BiSbSe<sub>2</sub>Te, isolated sheet, under an in-plane biaxial strain of +0.75%
functional: HSE06@PBE
conduction band minimum below the vacuum level: 4.54 eV